Relaxed structures from a DFT study of a Ga vacancy near the interface of HfO2 on GaN(0001)

They can include metastable forms and reference structures, such as a clean host or a free molecule. Learned potentials proposed many of the starting structures, and made any amorphous part.

A periodic cell (Ga74H4Hf36N75O73, charge +3), relaxed in r2SCAN:
262
Lattice="11.4785 0 0 -0.4415 11.47 0 0.3635 -0.1144 23.3649" pbc="T T T"
N 8.906 2.642 0.012
N 5.763 3.45 0.04
N 6.719 0.456 0.057
N 0.577 1.664 0.104
N 2.558 4.041 0.128
N 10.942 4.765 0.122
N 4.865 6.43 0.114
N 10.264 7.901 0.051
N 0.987 10.3 0.086
N 8.003 5.673 0.238
N 1.839 7.085 0.219
N 7.008 8.662 0.184
N 4.159 9.378 0.181
N 3.651 1.033 0.295
N 9.33 10.975 0.272
Ga 4.361 4.616 0.733
Ga 0.54 8.484 0.707
Ga 8.831 9.116 0.669
Ga 2.795 10.642 0.729
Ga 8.481 0.884 0.77
Ga 5.384 1.676 0.822
Ga 10.694 2.953 0.762
Ga 7.535 3.828 0.762
Ga 1.223 5.301 0.815
Ga 9.822 6.15 0.81
Ga 5.846 10.118 0.817
Ga 2.236 2.249 0.881
Ga 6.636 6.89 0.94
Ga 3.561 7.66 0.936
Ga -0.344 11.458 0.935
N 8.465 0.787 2.728
N 10.664 3.022 2.749
N 7.569 3.833 2.732
N 4.442 4.597 2.724
N 0.502 8.426 2.693
N 8.887 9.165 2.677
N 2.73 10.702 2.716
N 5.374 1.566 2.757
N 2.263 2.278 2.808
N 1.343 5.335 2.763
N 9.771 6.127 2.762
N 6.664 6.875 2.842
N 3.58 7.647 2.846
N 5.829 10.003 2.763
N -0.38 11.454 2.833
Ga 6.707 0.301 3.402
Ga 3.611 1.008 3.385
Ga 0.495 1.775 3.44
Ga 8.898 2.553 3.395
Ga 5.797 3.345 3.381
Ga 2.687 4.074 3.385
Ga 11.068 4.813 3.393
Ga 8.023 5.597 3.409
Ga 4.893 6.35 3.427
Ga 1.775 7.126 3.373
Ga 10.213 7.923 3.359
Ga 7.141 8.698 3.372
Ga 4.061 9.464 3.375
Ga 0.976 10.179 3.383
Ga 9.311 10.936 3.378
N 3.61 1.006 5.341
N 5.808 3.299 5.347
N 2.704 4.056 5.348
N 1.789 7.109 5.335
N 10.205 7.891 5.33
N 7.145 8.661 5.334
N 4.054 9.434 5.322
N 0.95 10.175 5.334
N 9.327 10.933 5.339
N 6.702 0.246 5.35
N 0.498 1.767 5.387
N 8.893 2.528 5.367
N 11.09 4.811 5.361
N 8.023 5.577 5.368
N 4.919 6.351 5.395
Ga 4.467 4.538 5.949
Ga 6.724 6.884 5.936
Ga 3.554 7.664 5.889
Ga 8.462 0.733 5.998
Ga 5.377 1.502 5.982
Ga 2.274 2.262 5.978
Ga 10.653 3.037 6.017
Ga 7.57 3.794 6.001
Ga 1.377 5.316 5.979
Ga 9.792 6.108 5.983
Ga 0.48 8.403 5.967
Ga 8.9 9.163 6.005
Ga 5.818 9.925 5.973
Ga 2.714 10.689 5.956
Ga 11.092 11.439 5.973
N 11.534 -0.034 7.935
N 5.395 1.473 7.943
N 2.286 2.249 7.94
N 4.483 4.556 7.947
N 6.712 6.86 7.944
N 3.553 7.635 7.853
N 0.481 8.389 7.926
N 5.823 9.876 7.919
N 2.706 10.663 7.887
N 8.467 0.694 7.96
N 10.658 3.025 7.999
N 7.564 3.772 7.979
N 1.398 5.288 7.963
N 9.79 6.089 7.954
N 8.906 9.146 7.977
Ga 4.906 6.383 8.177
Ga 3.618 0.949 8.532
Ga 1.807 7.112 8.466
Ga 0.952 10.177 8.54
Ga 6.708 0.161 8.597
Ga 0.521 1.725 8.57
Ga 8.886 2.462 8.58
Ga 5.781 3.256 8.58
Ga 2.735 4.011 8.576
Ga 11.1 4.819 8.601
Ga 8.03 5.564 8.555
Ga 10.213 7.868 8.618
Ga 7.147 8.648 8.615
Ga 4.036 9.404 8.558
Ga 9.361 10.921 8.642
O 1.606 7.032 10.342
N 4.599 6.918 10.437
N 4.036 9.389 10.421
N 3.638 0.918 10.462
N 5.757 3.209 10.541
N 8.078 5.504 10.511
N 0.952 10.162 10.49
N 6.744 0.066 10.569
N 0.522 1.705 10.557
N 8.876 2.418 10.562
N 2.744 3.942 10.557
N 11.134 4.789 10.623
N 10.223 7.845 10.595
N 7.196 8.636 10.588
N 9.401 10.936 10.634
Ga 7.541 3.72 11.018
Ga 5.415 1.323 11.115
Ga 2.307 2.104 11.103
Ga 10.653 2.978 11.058
Ga 1.47 5.282 11.077
Ga 0.527 8.41 11.057
Ga 2.756 10.569 11.092
Ga 5.684 9.739 11.226
Ga 8.435 0.616 11.261
Ga 9.842 6.061 11.29
N 4.415 6.263 11.315
Ga 7.257 6.953 11.349
Ga 8.98 9.188 11.345
Ga 11.168 11.404 11.286
Ga 4.361 4.041 11.547
O 2.115 5.695 12.717
O 5.457 1.103 12.926
O 10.568 2.833 12.936
O 7.469 3.583 12.858
O 6.513 6.617 12.929
O 0.776 8.534 12.93
H 8.933 9.186 12.893
O 2.626 10.797 12.925
O 2.489 1.975 12.988
O 5.3 9.258 12.983
O 9.274 6.302 13.062
O 0.401 0.049 13.174
O 8.33 0.627 13.268
O 4.715 3.951 13.321
Hf 8.835 2.494 13.945
Hf 0.692 2.017 14.003
Hf 1.251 6.861 13.97
Hf 3.958 0.836 14.062
Hf 6.496 4.904 14.102
Hf 5.611 7.952 14.342
Hf 1.208 10.11 14.297
O 4.73 6.116 14.53
O 11.281 5.784 14.684
O 1.584 3.651 14.779
O 7.148 9.148 14.905
O 8.481 4.224 15.02
Hf 9.313 6.115 15.038
Hf 7.162 11.244 15.078
Hf 3.699 4.448 15.169
O 10.342 2 15.366
O 1.519 8.284 15.447
O 2.858 10.738 15.351
O 2.351 5.989 15.462
O 7.253 6.452 15.539
O 5.62 0.416 15.565
O 1.336 1.003 15.6
O 3.889 2.304 15.629
O 7.811 1.775 15.744
O 5.764 4.059 15.811
O 11.3 10.055 15.777
O 4.362 8.499 16.012
O 8.765 10.802 16.132
Hf 0.701 4.747 16.289
O 9.681 7.779 16.307
Hf 11.093 0.266 16.72
O 10.05 4.934 16.797
Hf 7.923 8.813 16.756
Hf 4.235 10.459 16.819
Hf 5.869 2.183 16.858
Hf 2.995 7.276 16.904
Hf 9.246 2.977 17.022
O 6.369 10.254 17.037
O 2.59 4.164 17.061
O 4.501 5.77 17.11
Hf 2.425 2.047 17.21
Hf 0.016 8.563 17.222
O 0.238 3.122 17.322
Hf 6.568 5.51 17.464
O 0.61 6.443 17.454
O 7.396 3.509 17.621
O 3.612 0.455 17.841
O 6.783 7.567 17.936
O 2.012 8.895 17.872
O 1.038 0.889 18.127
O 9.883 1.388 18.088
O 10.689 10.193 18.18
O 4.359 2.768 18.253
O 6.163 0.881 18.388
O 8.389 5.926 18.62
Hf 10.342 5.753 18.724
O 8.242 9.52 18.692
Hf 3.66 4.715 18.817
O 4.51 9.76 18.759
O 3.037 6.706 18.924
O 10.594 7.734 19.086
O 5.707 4.94 19.231
Hf 6.439 10.534 19.162
Hf 11.527 2.287 19.265
O 1.982 3.252 19.353
O 10.096 3.811 19.376
Hf 4.361 1.026 19.746
Hf 2.908 8.903 19.706
Hf 7.891 7.588 19.805
Hf 9.72 10.48 19.932
O 8.39 0.146 20.393
O 2.543 10.715 20.446
O 11.326 0.625 20.487
O 6.485 8.932 20.483
O 5.564 2.456 20.741
O 5.79 -0.009 20.77
O 9.946 5.971 20.902
O 1.479 7.947 20.893
O 3.833 4.709 20.966
O 4.081 7.873 21.023
O 9.117 8.731 20.985
O 2.827 1.59 21.128
O 1.266 5.307 21.061
O 11.284 9.831 21.117
O 7.923 3.462 21.164
Hf 6.086 4.383 21.163
O 6.876 6.43 21.181
O 11.544 2.969 21.254
Hf 10.942 7.812 21.266
Hf 7.168 1.326 21.482
Hf 2.028 3.457 21.507
Hf 1.481 -0.068 21.59
Hf 9.914 4.026 21.588
Hf 2.705 6.486 21.595
Hf 5.769 8.046 22.104
H 3.986 1.028 22.646
H 8.223 5.807 22.618
H 9.769 10.916 22.625

A periodic cell (Ga74H4Hf36N75O73, charge +4, net moment 1 μB), relaxed in r2SCAN:
262
Lattice="11.4785 0 0 -0.4415 11.47 0 0.3635 -0.1144 23.3649" pbc="T T T"
N 8.901 2.641 0.011
N 5.758 3.446 0.044
N 10.263 7.9 0.049
N 6.718 0.452 0.06
N 0.575 1.666 0.096
N 2.554 4.039 0.132
N 10.945 4.765 0.122
N 4.864 6.425 0.12
N 0.985 10.3 0.086
N 8.005 5.669 0.235
N 1.84 7.082 0.225
N 7.006 8.657 0.185
N 4.158 9.372 0.187
N 3.651 1.028 0.297
N 9.329 10.974 0.273
Ga 4.358 4.612 0.737
Ga 0.54 8.482 0.705
Ga 8.83 9.115 0.668
Ga 2.794 10.638 0.728
Ga 8.48 0.882 0.769
Ga 5.383 1.671 0.823
Ga 10.69 2.954 0.757
Ga 7.531 3.825 0.762
Ga 1.223 5.3 0.821
Ga 9.824 6.149 0.808
Ga 5.847 10.114 0.816
Ga 2.236 2.245 0.879
Ga 6.637 6.886 0.942
Ga 3.562 7.655 0.943
Ga -0.345 11.458 0.934
N 8.471 0.784 2.73
N 10.67 3.019 2.747
N 7.576 3.829 2.732
N 4.449 4.593 2.732
N 0.508 8.423 2.695
N 8.893 9.162 2.677
N 2.738 10.697 2.72
N 5.381 1.56 2.76
N 2.269 2.273 2.807
N 1.349 5.332 2.768
N 9.777 6.125 2.761
N 6.67 6.871 2.848
N 5.835 9.998 2.766
N -0.374 11.452 2.833
N 3.589 7.642 2.858
Ga 6.715 0.295 3.401
Ga 3.618 1.004 3.382
Ga 0.5 1.773 3.436
Ga 8.905 2.55 3.392
Ga 5.807 3.338 3.377
Ga 2.691 4.069 3.38
Ga 11.073 4.81 3.39
Ga 8.032 5.592 3.406
Ga 4.903 6.344 3.432
Ga 1.78 7.123 3.372
Ga 10.219 7.92 3.358
Ga 7.149 8.694 3.368
Ga 4.071 9.461 3.376
Ga 0.982 10.176 3.378
Ga 9.317 10.932 3.376
N 3.624 1.004 5.342
N 5.827 3.288 5.345
N 2.713 4.049 5.344
N 1.803 7.105 5.34
N 10.217 7.888 5.334
N 7.162 8.657 5.335
N 4.072 9.43 5.336
N 0.963 10.172 5.334
N 9.339 10.927 5.341
N 6.717 0.236 5.356
N 0.509 1.764 5.385
N 8.905 2.525 5.367
N 11.103 4.807 5.362
N 8.04 5.571 5.368
N 4.935 6.343 5.421
Ga 4.478 4.512 5.933
Ga 6.755 6.882 5.931
Ga 3.564 7.66 5.878
Ga 2.725 10.691 5.943
Ga 8.478 0.731 5.994
Ga 5.394 1.494 5.978
Ga 2.284 2.258 5.972
Ga 10.665 3.033 6.012
Ga 7.585 3.791 6.002
Ga 1.389 5.31 5.972
Ga 9.807 6.103 5.984
Ga 0.492 8.402 5.959
Ga 8.913 9.16 6.009
Ga 5.845 9.917 5.975
Ga 11.104 11.437 5.966
N 11.553 -0.038 7.931
N 5.418 1.46 7.946
N 2.303 2.245 7.938
N 4.501 4.533 7.936
N 6.739 6.854 7.949
N 3.58 7.624 7.874
N 0.505 8.389 7.922
N 5.858 9.857 7.942
N 2.729 10.663 7.887
N 8.485 0.692 7.96
N 10.676 3.022 7.998
N 7.582 3.771 7.982
N 1.423 5.284 7.961
N 9.812 6.085 7.958
N 8.919 9.14 7.988
Ga 4.942 6.351 8.087
Ga 3.639 0.957 8.521
Ga 1.819 7.103 8.457
Ga 4.059 9.395 8.477
Ga 0.967 10.176 8.529
Ga 6.736 0.155 8.596
Ga 0.536 1.722 8.565
Ga 8.904 2.462 8.577
Ga 5.806 3.245 8.579
Ga 2.756 4.005 8.574
Ga 11.124 4.813 8.591
Ga 8.05 5.561 8.575
Ga 10.237 7.867 8.607
Ga 9.379 10.919 8.635
Ga 7.18 8.616 8.667
O 1.678 7.061 10.341
N 4.111 9.604 10.382
N 3.665 0.94 10.458
N 5.785 3.191 10.542
N 8.127 5.499 10.518
N 4.636 6.982 10.529
N 0.974 10.17 10.483
N 6.77 0.047 10.578
N 0.541 1.707 10.552
N 8.896 2.416 10.559
N 2.777 3.944 10.558
N 11.196 4.786 10.625
N 10.269 7.849 10.583
N 9.426 10.946 10.622
N 7.261 8.586 10.66
Ga 7.568 3.73 11.015
Ga 5.451 1.318 11.129
Ga 2.313 2.123 11.106
Ga 10.673 2.979 11.056
Ga 1.526 5.3 11.079
Ga 0.559 8.414 11.053
Ga 2.714 10.662 11.124
Ga 9.901 6.051 11.237
Ga 11.62 -0.056 11.284
Ga 8.468 0.624 11.267
N 4.529 6.168 11.256
Ga 5.806 9.728 11.286
Ga 9.043 9.204 11.35
Ga 4.387 3.991 11.565
Ga 7.48 6.935 11.57
O 2.186 5.761 12.7
O 5.461 1.063 12.933
O 10.557 2.84 12.929
O 7.439 3.569 12.85
O 6.4 6.567 12.935
O 0.793 8.548 12.92
O 5.218 9.17 12.94
H 9.035 9.244 12.902
O 2.633 10.798 12.94
O 2.487 1.973 12.985
O 9.111 6.43 12.954
O 0.403 0.05 13.164
O 8.333 0.633 13.263
O 4.695 3.918 13.344
Hf 8.821 2.507 13.943
Hf 0.68 2.019 13.999
Hf 1.25 6.872 13.96
Hf 3.957 0.851 14.083
Hf 6.457 4.877 14.112
Hf 1.198 10.116 14.312
Hf 5.561 7.923 14.365
O 11.217 5.81 14.588
O 4.681 6.1 14.556
O 1.545 3.675 14.745
O 7.088 9.171 14.881
O 8.452 4.271 14.973
Hf 9.265 6.163 15.013
Hf 7.148 11.261 15.082
Hf 3.662 4.446 15.2
O 10.33 2.022 15.362
O 1.499 8.291 15.438
O 2.845 10.753 15.358
O 2.303 5.986 15.466
O 7.216 6.491 15.525
O 5.605 0.43 15.58
O 1.315 1.017 15.601
O 3.862 2.308 15.64
O 7.802 1.799 15.734
O 5.742 4.063 15.834
O 11.278 10.061 15.771
O 4.326 8.495 16.023
O 8.741 10.804 16.127
Hf 0.642 4.756 16.249
O 9.642 7.797 16.28
Hf 11.063 0.268 16.715
Hf 7.868 8.805 16.747
O 9.997 4.988 16.753
Hf 4.221 10.458 16.832
Hf 5.863 2.191 16.879
Hf 2.952 7.267 16.917
Hf 9.247 2.992 17.027
O 6.347 10.256 17.039
O 2.526 4.152 17.059
O 4.449 5.75 17.113
Hf 2.421 2.036 17.235
Hf -0.012 8.569 17.221
O 11.615 3.184 17.339
O 0.582 6.45 17.421
Hf 6.535 5.507 17.48
O 7.386 3.518 17.624
O 3.591 0.449 17.858
O 6.742 7.562 17.938
O 1.98 8.892 17.879
O 0.996 0.915 18.111
O 9.851 1.391 18.081
O 10.671 10.203 18.175
O 4.335 2.77 18.255
O 6.146 0.88 18.396
O 8.369 5.935 18.61
Hf 10.322 5.754 18.711
O 8.224 9.509 18.68
Hf 3.617 4.707 18.823
O 4.492 9.758 18.765
O 3.003 6.702 18.93
O 10.581 7.734 19.072
O 5.675 4.939 19.231
Hf 6.426 10.53 19.171
Hf 11.49 2.299 19.269
O 1.951 3.234 19.349
O 10.052 3.818 19.376
Hf 2.889 8.9 19.713
Hf 4.347 1.017 19.766
Hf 7.876 7.586 19.806
Hf 9.705 10.48 19.929
O 8.376 0.142 20.389
O 11.311 0.626 20.482
O 6.473 8.93 20.486
O 2.533 10.716 20.452
O 5.55 2.45 20.746
O 5.78 -0.015 20.78
O 9.929 5.978 20.891
O 1.466 7.944 20.904
O 3.813 4.697 20.967
O 4.069 7.868 21.024
O 9.105 8.731 20.98
O 2.813 1.592 21.133
O 1.259 5.299 21.052
O 11.272 9.832 21.111
O 7.903 3.46 21.166
Hf 6.063 4.38 21.167
O 6.861 6.424 21.179
O 11.512 2.975 21.252
Hf 10.928 7.813 21.266
Hf 7.16 1.325 21.486
Hf 2 3.45 21.521
Hf 1.466 -0.066 21.59
Hf 9.885 4.034 21.588
Hf 2.693 6.48 21.598
Hf 5.759 8.041 22.107
H 3.986 1.023 22.649
H 8.216 5.811 22.618
H 9.767 10.915 22.625

A periodic cell (Ga74H4Hf36N75O73, charge +2, net moment 1 μB), relaxed in r2SCAN:
262
Lattice="11.4785 0 0 -0.4415 11.47 0 0.3635 -0.1144 23.3649" pbc="T T T"
N 8.907 2.643 0.012
N 5.764 3.452 0.038
N 6.718 0.459 0.056
N 0.576 1.664 0.108
N 2.559 4.043 0.126
N 10.941 4.767 0.123
N 4.864 6.433 0.11
N 10.264 7.903 0.052
N 0.988 10.301 0.086
N 8.002 5.675 0.238
N 1.838 7.087 0.215
N 7.007 8.666 0.183
N 4.159 9.382 0.178
N 3.65 1.035 0.294
N 9.329 10.976 0.272
Ga 4.361 4.618 0.732
Ga 0.54 8.484 0.711
Ga 8.831 9.118 0.672
Ga 2.795 10.645 0.732
Ga 8.48 0.887 0.77
Ga 5.383 1.68 0.821
Ga 10.694 2.955 0.766
Ga 7.534 3.83 0.764
Ga 1.224 5.303 0.816
Ga 9.82 6.151 0.813
Ga 5.844 10.12 0.819
Ga 2.235 2.253 0.882
Ga 6.635 6.892 0.938
Ga 3.56 7.663 0.933
Ga -0.344 11.458 0.936
N 8.461 0.791 2.726
N 10.661 3.025 2.749
N 7.564 3.836 2.732
N 4.438 4.6 2.717
N 0.501 8.427 2.694
N 8.884 9.167 2.677
N 2.728 10.703 2.717
N 0.06 -0.015 2.832
N 5.37 1.571 2.756
N 2.26 2.282 2.808
N 1.341 5.338 2.763
N 9.767 6.129 2.762
N 6.662 6.878 2.835
N 3.577 7.65 2.838
N 5.824 10.005 2.763
Ga 6.703 0.304 3.403
Ga 3.607 1.01 3.387
Ga 0.491 1.777 3.442
Ga 8.893 2.558 3.398
Ga 5.79 3.351 3.387
Ga 2.687 4.079 3.393
Ga 11.066 4.817 3.398
Ga 8.016 5.602 3.415
Ga 4.89 6.352 3.427
Ga 1.778 7.129 3.384
Ga 10.211 7.924 3.362
Ga 7.137 8.698 3.377
Ga 4.056 9.461 3.382
Ga 0.972 10.179 3.387
Ga 9.307 10.939 3.379
N 6.695 0.253 5.347
N 3.603 1.005 5.338
N 5.797 3.309 5.348
N 1.794 7.111 5.342
N 10.204 7.893 5.328
N 7.139 8.662 5.332
N 4.047 9.427 5.325
N 0.943 10.175 5.335
N 9.321 10.938 5.335
N 0.49 1.77 5.386
N 8.885 2.534 5.366
N 2.702 4.061 5.352
N 11.084 4.816 5.362
N 8.013 5.584 5.368
N 4.915 6.352 5.375
Ga 3.567 7.65 5.923
Ga 11.528 -0.029 5.977
Ga 8.456 0.738 6
Ga 5.369 1.51 5.983
Ga 2.269 2.266 5.979
Ga 10.646 3.042 6.021
Ga 7.559 3.8 6.006
Ga 4.463 4.561 5.977
Ga 1.372 5.32 5.989
Ga 9.782 6.112 5.987
Ga 6.701 6.885 5.959
Ga 0.481 8.401 5.976
Ga 8.895 9.165 6.002
Ga 5.811 9.929 5.971
Ga 2.71 10.686 5.959
N 11.526 -0.034 7.935
N 5.381 1.478 7.938
N 2.273 2.244 7.934
N 6.704 6.872 7.934
N 3.561 7.627 7.875
N 0.479 8.386 7.932
N 5.815 9.89 7.908
N 2.696 10.663 7.885
N 8.461 0.702 7.958
N 10.648 3.03 7.999
N 7.549 3.778 7.981
N 4.469 4.566 7.955
N 1.387 5.292 7.967
N 9.78 6.094 7.952
N 8.909 9.155 7.965
Ga 4.904 6.387 8.363
Ga 3.607 0.948 8.533
Ga 1.815 7.113 8.484
Ga 0.944 10.176 8.545
Ga 6.697 0.172 8.593
Ga 0.508 1.726 8.573
Ga 8.873 2.472 8.583
Ga 5.759 3.263 8.586
Ga 2.722 4.007 8.58
Ga 11.087 4.828 8.611
Ga 8.016 5.577 8.554
Ga 10.205 7.872 8.622
Ga 7.146 8.666 8.599
Ga 4.031 9.403 8.567
Ga 9.352 10.925 8.647
N 5.072 6.62 10.43
O 1.604 7.027 10.357
N 4.033 9.386 10.419
N 3.62 0.914 10.461
N 5.724 3.207 10.547
N 2.676 3.899 10.548
N 8.024 5.538 10.514
N 0.941 10.159 10.495
N 6.733 0.094 10.557
N 0.489 1.697 10.557
N 8.855 2.438 10.564
N 11.094 4.809 10.624
N 10.211 7.852 10.593
N 7.214 8.702 10.563
N 9.388 10.94 10.635
Ga 7.507 3.741 11.008
Ga 5.397 1.337 11.109
Ga 2.277 2.083 11.095
Ga 10.637 2.993 11.054
Ga 1.448 5.275 11.075
Ga 0.513 8.403 11.057
Ga 2.759 10.558 11.083
Ga 8.424 0.627 11.248
Ga 6.994 6.972 11.204
Ga 5.677 9.762 11.194
N 4.504 6.019 11.264
Ga 9.769 6.085 11.293
Ga 8.954 9.178 11.346
Ga 11.149 11.396 11.287
Ga 4.298 4.052 11.54
O 2.092 5.649 12.73
O 5.453 1.093 12.921
O 10.568 2.834 12.936
O 7.467 3.596 12.853
O 0.777 8.525 12.932
H 8.954 9.195 12.896
O 2.622 10.791 12.921
O 2.478 1.966 12.987
O 6.637 6.673 12.96
O 5.325 9.293 12.97
O 9.371 6.265 13.101
O 0.397 0.043 13.18
O 8.327 0.633 13.267
O 4.707 3.932 13.322
Hf 8.831 2.503 13.933
Hf 0.688 2.014 14.003
Hf 1.253 6.848 13.966
Hf 3.955 0.833 14.051
Hf 6.494 4.933 14.077
Hf 5.636 7.964 14.298
Hf 1.21 10.101 14.288
O 4.746 6.123 14.502
O 11.308 5.781 14.736
O 1.595 3.636 14.797
O 7.157 9.151 14.906
O 8.487 4.218 15.026
Hf 9.33 6.102 15.042
Hf 3.71 4.443 15.142
Hf 7.17 11.244 15.069
O 2.858 10.735 15.348
O 10.338 1.994 15.365
O 1.524 8.275 15.447
O 2.371 5.987 15.458
O 5.626 0.411 15.558
O 1.334 1.001 15.604
O 3.899 2.3 15.628
O 7.272 6.45 15.571
O 7.809 1.775 15.742
O 5.771 4.067 15.8
O 11.309 10.052 15.78
O 4.376 8.503 16.002
O 8.771 10.802 16.131
Hf 0.724 4.745 16.308
O 9.691 7.78 16.321
Hf 11.098 0.263 16.72
Hf 5.869 2.187 16.843
O 10.062 4.913 16.815
Hf 7.923 8.802 16.751
Hf 4.24 10.459 16.809
Hf 3.017 7.284 16.89
Hf 9.241 2.971 17.009
O 6.376 10.252 17.037
O 2.615 4.166 17.063
O 4.52 5.785 17.109
Hf 2.425 2.05 17.199
Hf 0.022 8.559 17.221
O 0.267 3.104 17.321
Hf 6.578 5.513 17.451
O 0.614 6.439 17.474
O 7.398 3.507 17.618
O 3.617 0.456 17.835
O 2.022 8.894 17.865
O 6.784 7.571 17.95
O 1.049 0.882 18.134
O 9.89 1.392 18.089
O 10.698 10.191 18.183
O 4.366 2.766 18.254
O 6.169 0.884 18.381
O 8.393 5.926 18.623
Hf 10.346 5.752 18.728
O 8.247 9.52 18.69
Hf 3.675 4.722 18.81
O 4.515 9.763 18.756
O 3.049 6.711 18.919
O 10.594 7.735 19.094
O 5.716 4.938 19.231
Hf 6.443 10.535 19.154
Hf 11.537 2.284 19.265
O 1.989 3.262 19.356
O 10.113 3.813 19.389
Hf 4.367 1.031 19.734
Hf 2.914 8.902 19.698
Hf 7.895 7.59 19.803
Hf 9.724 10.479 19.93
O 8.394 0.149 20.391
O 2.543 10.713 20.443
O 11.328 0.624 20.489
O 6.49 8.939 20.484
O 5.568 2.459 20.739
O 5.793 -0.005 20.764
O 9.947 5.972 20.91
O 1.482 7.949 20.887
O 3.837 4.716 20.965
O 4.084 7.877 21.022
O 9.12 8.735 20.988
O 2.83 1.589 21.125
O 1.266 5.311 21.066
O 11.288 9.832 21.119
O 7.93 3.464 21.163
Hf 6.093 4.386 21.158
O 6.878 6.434 21.181
O 11.556 2.965 21.259
Hf 10.945 7.813 21.266
Hf 7.169 1.327 21.479
Hf 2.037 3.46 21.5
Hf 1.485 -0.068 21.588
Hf 9.924 4.025 21.589
Hf 2.707 6.489 21.593
Hf 5.772 8.05 22.101
H 3.983 1.029 22.645
H 8.228 5.806 22.616
H 9.768 10.916 22.624
